First-principles data

[r²SCAN+rVV10] chlorine-passivated Si(100)-2×1 surface with one chlorine atom on each dimer atom, etch step (*Si)2(*SiCl)Si• + CF3I(g) → (*Si)2(*SiCl)SiI + CF3(g) (the dangling bond taking I from CF3I), 1.18 nm² surface cell: change in zero-point energy from isolated reactants to isolated products = -0.02 eV
[r²SCAN+rVV10] a-SiBCN containing 8 at.% H (Si28B24N54C8H10 cell), reaction Si-C + HF → Si-F + H-C of one molecule with one Si-C bond, at one 1.77 Å bond picked for a low product, with the attacked Si bonded to 2 N and 1 C, and the leaving C to 1 B and 2 Si at angles of 110° and 117° to the bond (remark: the glass is a bond-switching model; other bonds change too; this glass's gap and easiest reactions may be those of defects; the molecule splits at another bond first; the attacked bond doesn't fully break): reaction-energy zero-point correction ΔZPE (free gas and pristine glass as reference) = 0.12 eV
[r²SCAN+rVV10] otherwise H-covered 4H-SiC(0001) with bilayer steps, reaction SiHCl(g) → SiHCl* (addition to dangling bonds; one Si atom bonds to the bare site) at a bare C atom at a step's edge, a neighbouring C bears H, 2.62 nm² cell: change in the product's energy relative to the separated reactants on including ZPE = 0.11 eV
[r²SCAN+rVV10] Si0.5Ge0.5(100)-(2×1) with its dimer atoms each bearing one H, etch step (*Ge)2(*GeH)SiH + H2O2(g) → (*Ge)2SiH(OH) + *GeH(OH) (H2O2 breaking the Si-Ge dimer bond), starting geometry around one Si atom: Si-H bond of 1.49 Å, Si-Ge bonds of 2.38, 2.39 and 2.44 Å, in a cell of 1.22 nm² (remark: one random arrangement of the alloy): zero-point correction to ΔEr, infinitely separated reactants to product = 0.06 eV
[r²SCAN+rVV10] clean Si(001)-(2×1) surface, εxx = εyy = −1.5%, reaction P (second layer) + Si (top layer) → P (top layer) + Si (second layer) (direct exchange between the top two layers; the two bonded atoms swap places directly, with no adatom or vacancy to help), 2.29 nm² surface cell: zero-point correction to ΔE_rxn = 0.01 eV
[r²SCAN+rVV10] W(110) with 3.5×10¹⁴ cm⁻² Cl adsorbed on the terrace, etch step *WOCl + *Cl → WOCl2(g) (the W is an adatom, and takes Cl from the terrace), 1.13 nm² surface cell (remark: the open-shell product is less sure): ZPE correction to the reaction energy toward the non-interacting products = -0.04 eV
[r²SCAN+rVV10] vitreous ZrO2, reaction Zr-O + HCl → Zr-Cl + H-O of one molecule with one Zr-O bond, for one 2 Å Zr–O bond chosen for its low-energy transition state, attacked Zr coordinated by 6 O, leaving O by 2 Zr, Zr–O–Zr angle 146° (remark: a learned potential made the glass; other bonds change too; the molecule falls apart with next to no barrier; the attacked bond doesn't fully break): reaction-energy zero-point correction ΔZPE (free gas and pristine glass as reference) = 0.18 eV
[r²SCAN+rVV10] unpassivated clean GaN(11-20) surface, reaction Ga(CH3)3(g) → Ga(CH3)2* + CH3* (dissociative adsorption; Ga(CH3)2 goes to the N atom and CH3 to the Ga atom) at two bonded surface atoms (bare Ga and bare N), 1.14 nm² surface cell: change in the product's energy relative to the separated reactants on including ZPE = 0.06 eV